First-principles data

* amorphous Si3N4 with 4.3 NH2 and 4.3 NH per nm², reaction [C2F3O2]* + Hf(NMe2)4 → NMe2* + [C2F3O2]Hf(NMe2)3 (Hf(NMe2)4 = tetrakis(dimethylamido)hafnium) at a full inhibitor layer of CF3COOH (bound by CF3COOH + NH2* → C2O2F3* + NH3; 3.4 per nm²), less one molecule per cell,, 1.16 nm² cell, gas at 10 Pa: transition-state theory on r2SCAN+rVV10 (remark: not checked against measurements; an unconfirmed saddle; its edge-sharing tetrahedra may be unusually reactive; one patch of a glass that a learned potential made; the slab has a lower form; with estimated vibrations) lg(A/s⁻¹) for the forward reaction of the adsorbed reactant, T = 250 °C 9.4, log10(k/s⁻¹) from the adsorbed state at 250 °C -10.6